{"compound": "In3Mg8", "space_group": "C2/m, No. 12", "system": "(100) surface plane, 9.6 Å thin film", "method": "PBEsol", "workfunction [eV]": 3.7}
{"compound": "delafossite AgInO2", "system": "Rh incorporated on the Ag sublattice, site fraction 1/7", "method": "HSE06", "computed largest E_g near the Fermi energy [eV]": 0.727, "computed E_LUMO − E_HOMO [eV]": 0.727, "M_tot per cell [μ_B]": 2, "experimental value": "undoped AgInO2 (α, delafossite, R-3m): band gap = 1.92 eV"}
{"compound": "Hf2TiIrO8", "system": "(010) film, about 10 Å thick ({110} on the underlying tetragonal axes), with S for the outermost O", "method": "PBEsol", "total magnetic moment per atom [μ_B/atom]": 0.1}
{"compound": "Nb2Ta", "space_group": "Cmmm, No. 65", "method": "HSE06", "electronic density of states near the Fermi level (within about 0.2 eV) [states/eV per atom]": 1.182}
{"compound": "Ga3Ge2RuY3", "space_group": "P-62m, No. 189", "method": "LDA", "remark": "doubtful: it includes the strain energy of another functional's geometry", "formation energy per atom [eV/atom]": -0.8}
{"compound": "Ag2Pd", "space_group": "I4/mmm, No. 139", "method": "PBEsol+SOC", "electronic density of states near the Fermi level (within about 0.2 eV) [states/eV per atom]": 0.376, "average electron speed at the Fermi level [10⁵ m/s]": 8.471}
{"compound": "Ca2O6TiV", "space_group": "C2/m, No. 12", "system": "neutral Ca vacancy, simulation box of 40 atoms", "method": "r²SCAN", "electronic density of states near the Fermi level (within about 0.4 eV) [states/eV per atom]": 0.128, "degree of spin polarisation around E_F [%]": 70.42, "M_tot per cell [μ_B]": 1.996, "largest on-site spin moment [μ_B]": 0.648}
{"compound": "NbVNi", "space_group": "Amm2", "system": "Ta substituting for V (site 1 of 3), 1 in 12", "method": "PBEsol", "electronic density of states near the Fermi level (within about 0.4 eV) [states/eV per atom]": 1.129}
{"compound": "Be6NiZn", "space_group": "R-3m, No. 166", "system": "(11-20) surface plane, 3.7 Å thin film", "method": "HSE12", "remark": "doubtful: it includes the strain energy of another functional's geometry", "surface energy per unit area [J/m²]": 1.8}
{"compound": "AlRh5Ti4", "space_group": "P4/mmm, No. 123", "system": "(110) surface plane, 4.1 Å thin film", "method": "r²SCAN", "nearest-neighbor distance averaged over all atoms [Å]": 2.551, "slab thickness between the outermost nuclei [Å]": 2.148, "min. internuclear distance [Å]": 2.515}
{"compound": "ordered Ga0.2Al0.8P0.4As0.6", "space_group": "I-4m2, No. 119", "system": "(100) surface plane, 4.0 Å thin film", "method": "HISS", "electron affinity [eV]": 3.4}
{"compound": "AlHf4P", "space_group": "I422, No. 97", "method": "r²SCAN", "unit cell dimension a [Å]": 6.591, "c lattice constant [Å]": 5.179, "density [g cm⁻³]": 11.39, "nearest-neighbor distance averaged over all atoms [Å]": 2.736, "min. internuclear distance [Å]": 2.590}
{"compound": "CoFeNiRu", "space_group": "Fmmm, No. 69", "method": "AM05", "electronic density of states near the Fermi level (within about 0.4 eV) [states/eV per atom]": 1.302, "degree of spin polarisation around E_F [%]": -0.69, "largest on-site spin moment [μ_B]": 2.303}
{"compound": "B2Ga3P3Sb2", "space_group": "R3m, No. 160", "system": "(11-20) surface plane, 7.5 Å thin film", "method": "LDA", "electron affinity [eV]": 4.4}
{"compound": "Ta2Nb4CN5", "space_group": "P-6m2", "system": "Sb substituting for N (site 1 of 3), 1 in 20", "method": "r²SCAN+D3(BJ)", "ΔE_sub [eV]": 10.0}
{"compound": "InNTi4", "space_group": "P2_1/m, No. 11", "system": "Cd incorporated on the In sublattice, site fraction 1/4", "method": "HISS", "electronic density of states near the Fermi level (within about 0.4 eV) [states/eV per atom]": 0.485}